Nb₂Ti₃C₅(110) surface (C2/m, No. 12), film 8.7 angstroms in thickness by r2SCAN+D3(BJ)-ATM → density of states within about 0.2 eV of the Fermi energy 0.311 states/eV per atom
cesium borohydride (F-43m, No. 216) by GGA-PBEsol → calculated direct gap Eg,dir 5.444 eV
CsK₂ScP₂O₈ (P-3m1, No. 164), neutral phosphorus interstitial (Pᵢ), 28-site supercell by GGA-PBEsol → M_tot per cell 1 μ_B, highest spin moment of any atom 0.168 μ_B
ZrRu₁₇ (C2/m, No. 12), closely spaced dopants by TM → density of states within about 0.4 eV of the Fermi energy 0.885 states/eV per atom
Mg₄In₃Ga₂ (C2/m, No. 12), neutral vacancy on the indium sublattice (V_In) (next to 3 Ga, 2 In and 7 Mg), 36-site supercell by MS-PBEl → density of states within about 0.4 eV of the Fermi energy 0.384 states/eV per atom
MgNiN(110) surface (P4/mmm, No. 123), film 11.0 angstroms in thickness by HSE (remark: doubtful) → electron work function 4.07 eV
Y₅CuGa₄(101) surface (P4/mmm, No. 123), film 13.7 angstroms in thickness by r2SCAN+SOC → electron work function 3.58 eV
Mn₅Ni(10-10) surface (P-62m, No. 189), film 3.7 angstroms in thickness by r²SCAN → surface energy γ 3.52 J/m²